Computed values

With r²SCAN, we obtain for SiTe (Cmc2_1) a density ρ of 4.31 g/cm³, an energy relative to competing phases of 75 meV atom⁻¹ and a cohesive energy of 3.50 eV atom⁻¹.

With r²SCAN, we obtain for MgPd2In3 (Fd-3m) a density ρ of 8.35 g/cm³, an energy relative to competing phases of 76 meV atom⁻¹, a cohesive energy of 3.30 eV atom⁻¹ and an electronic density of states at the Fermi level N(EF) of 0.26 per eV per atom.

Calculations on Cr3Al2C (P4_132) (no spin) with r²SCAN yield a density ρ of 5.52 g/cm³, a cohesive energy of 4.16 eV atom⁻¹ and an electronic density of states at the Fermi level N(EF) of 0.939 per eV per atom.

With r2SCAN+U, we obtain for LiMo2O4 (Imma) a density ρ of 5.24 g/cm³ and an energy relative to competing phases of 33 meV atom⁻¹.

With r2SCAN+U, we obtain for La15Cu16InO48 (R3) a density ρ of 7.18 g/cm³ and an energy relative to competing phases of 32 meV atom⁻¹.

With r²SCAN, we obtain for L12 NbRu3 a density ρ of 11.33 g/cm³, an energy relative to competing phases of 46 meV atom⁻¹, a cohesive energy of 6.48 eV atom⁻¹ and an electronic density of states at the Fermi level N(EF) of 1.03 per eV per atom.

With r2SCAN+rVV10, we obtain for SiBr2F2 (C2/c) a density ρ of 3.14 g/cm³, an energy relative to competing phases of 25 meV atom⁻¹ and a cohesive energy of 4.03 eV atom⁻¹.

Calculations on double perovskite Sr2FeWO6 with r2SCAN+U yield a density ρ of 6.69 g/cm³ and an energy relative to competing phases of -20 meV atom⁻¹.

With r2SCAN+rVV10, we obtain for InTe2 (Pnnm) a density ρ of 5.70 g/cm³, an energy relative to competing phases of 61 meV atom⁻¹ and a cohesive energy of 2.85 eV atom⁻¹.

Calculations on NaZnP (P4/nmm) with r²SCAN yield a density ρ of 3.55 g/cm³, an energy relative to competing phases of 21 meV atom⁻¹ and a cohesive energy of 2.51 eV atom⁻¹.

Calculations on CaHf15Si16 (Cm) with GGA-PBEsol yield a density ρ of 9.72 g/cm³, an energy relative to competing phases of 33 meV atom⁻¹ and an electronic density of states at the Fermi level N(EF) of 0.30 per eV per atom.

With r2SCAN+rVV10, we obtain for Cs4CaBr6 (R-3c) a density ρ of 3.86 g/cm³, an energy relative to competing phases of 2 meV atom⁻¹ and a cohesive energy of 3.44 eV atom⁻¹.

Calculations on Sr5In2Bi6 (Pbam) with r2SCAN+rVV10 yield a density ρ of 6.94 g/cm³, an energy relative to competing phases of -18 meV atom⁻¹, a cohesive energy of 3.19 eV atom⁻¹ and an electronic density of states at the Fermi level N(EF) of 0.16 per eV per atom.

With r2SCAN+rVV10, we obtain for Ba3N (P6_3/mcm) a density ρ of 3.95 g/cm³, an energy relative to competing phases of -5 meV atom⁻¹, a cohesive energy of 3.35 eV atom⁻¹ and an electronic density of states at the Fermi level N(EF) of 0.68 per eV per atom.

With r²SCAN, we obtain for In2(CN2)3 (R-3c) a density ρ of 3.75 g/cm³, an energy relative to competing phases of -2 meV atom⁻¹ and a cohesive energy of 5.17 eV atom⁻¹.

Calculations on SrCu2Zn9 (I4_1/amd) with r²SCAN yield a density ρ of 7.19 g/cm³, an energy relative to competing phases of -7 meV atom⁻¹, a cohesive energy of 2.12 eV atom⁻¹ and an electronic density of states at the Fermi level N(EF) of 0.31 per eV per atom.

With r²SCAN, we obtain for NaCa3VN4 (P-1) a density ρ of 3.11 g/cm³, an energy relative to competing phases of 10 meV atom⁻¹ and a cohesive energy of 4.61 eV atom⁻¹.

With r2SCAN+rVV10, we obtain for Ta3MoS8 (P6_3/mmc) a density ρ of 6.50 g/cm³, an energy relative to competing phases of 8 meV atom⁻¹ and a cohesive energy of 5.79 eV atom⁻¹.

Calculations on MnNiBi (F-43m) with r²SCAN yield a density ρ of 9.63 g/cm³, an energy relative to competing phases of 84 meV atom⁻¹, a cohesive energy of 3.50 eV atom⁻¹ and an electronic density of states at the Fermi level N(EF) of 0.32 per eV per atom.

With r2SCAN+rVV10, we obtain for RhInSb (F-43m) a density ρ of 8.92 g/cm³, an energy relative to competing phases of 53 meV atom⁻¹, a cohesive energy of 4.18 eV atom⁻¹ and an electronic density of states at the Fermi level N(EF) of 0.41 per eV per atom.

Calculations on RaAg2GeS4 (I-42m) with r2SCAN+rVV10 yield a density ρ of 5.57 g/cm³, an energy relative to competing phases of -26 meV atom⁻¹ and a cohesive energy of 3.95 eV atom⁻¹.

With r²SCAN, we obtain for Zn5Al2S8 (I-4m2) a density ρ of 3.52 g/cm³, an energy relative to competing phases of 28 meV atom⁻¹ and a cohesive energy of 3.60 eV atom⁻¹.

With r2SCAN+rVV10, we obtain for TlGd2CuSe4 (Cmcm) a density ρ of 7.22 g/cm³, an energy relative to competing phases of -10 meV atom⁻¹ and a cohesive energy of 4.73 eV atom⁻¹.

Calculations on Zr3TaN4 (Pm-3m) with r²SCAN yield a density ρ of 9.09 g/cm³, an energy relative to competing phases of 121 meV atom⁻¹, a cohesive energy of 7.21 eV atom⁻¹ and an electronic density of states at the Fermi level N(EF) of 0.36 per eV per atom.

Calculations on AcIr2Al2 (P4/nmm) with r²SCAN yield a density ρ of 11.24 g/cm³, an energy relative to competing phases of -15 meV atom⁻¹, a cohesive energy of 5.91 eV atom⁻¹ and an electronic density of states at the Fermi level N(EF) of 0.37 per eV per atom.

Calculations on CaGeSe2 (P4/mmm) (no spin) with r2SCAN+rVV10 yield a density ρ of 4.68 g/cm³ and a cohesive energy of 4.14 eV atom⁻¹.

Calculations on Li2FeI4 (Pnma) with r²SCAN yield a density ρ of 4.23 g/cm³, an energy relative to competing phases of 48 meV atom⁻¹ and a cohesive energy of 2.75 eV atom⁻¹.

With GGA-PBEsol, we obtain for Zr4CN3 (R-3m) a density ρ of 7.22 g/cm³, an energy relative to competing phases of 12 meV atom⁻¹ and an electronic density of states at the Fermi level N(EF) of 0.30 per eV per atom.

With r2SCAN+rVV10, we obtain for Sb2S (P-3m1) a density ρ of 5.57 g/cm³, an energy relative to competing phases of 66 meV atom⁻¹, a cohesive energy of 3.00 eV atom⁻¹ and an electronic density of states at the Fermi level N(EF) of 0.04 per eV per atom.

With r²SCAN, we obtain for CaIn2O4 (Fd-3m) a density ρ of 5.55 g/cm³, an energy relative to competing phases of 15 meV atom⁻¹ and a cohesive energy of 4.84 eV atom⁻¹.

With r2SCAN+rVV10, we obtain for geikielite (MgTiO3) (R-3) a density ρ of 3.93 g/cm³, an energy relative to competing phases of -28 meV atom⁻¹ and a cohesive energy of 6.35 eV atom⁻¹. As measured, it has a density of 4 g/cm³ (hexagonal, approximate).

With r²SCAN, we obtain for La2OSeF2 (R-3m) a density ρ of 6.14 g/cm³, an energy relative to competing phases of 16 meV atom⁻¹ and a cohesive energy of 6.25 eV atom⁻¹.